Relaxed structures from a DFT study of the aqueous cleavage of the Hf-O bond of Hf(OH)3-OTi(OH)3 (a cluster model of doped or mixed HfO2) by acid hydrolysis with H3O⁺; 3 further explicit waters, hydrolysis

They can include metastable forms and fragments. Learned potentials proposed many of the starting structures.

The products' complex (15 H, 1 Hf, 11 O and 1 Ti atoms, charge +1, singlet), relaxed in B3LYP-D4 in a continuum of water:
28
pbc="F F F"
O 1.429 -1.934 -0.351
Ti -0.125 -2.693 0.399
O 0.385 -1.259 1.964
O -1.667 -1.626 0.233
O -0.497 -3.85 -0.952
Hf 0.372 2.186 -0.04
O 1.328 1.106 1.393
O 0.831 0.432 -1.374
O -1.497 0.971 0.253
O 1.859 3.298 -0.725
O -0.783 2.781 -1.94
O -0.528 3.586 1.057
O -0.08 -3.94 1.744
H -1.283 3.543 1.659
H 0.748 -0.344 1.732
H -2.349 -1.926 -0.388
H -0.618 -3.676 -1.898
H 1.077 -0.462 -0.985
H -1.559 -0.038 0.238
H -0.29 -1.12 2.646
H 2.525 3.246 -1.422
H -2.175 1.296 0.864
H -1.537 2.238 -2.226
H -0.282 3.001 -2.742
H 0.305 0.265 -2.171
H 2.292 1.098 1.483
H 1.843 -2.427 -1.077
H 0.277 -3.751 2.626
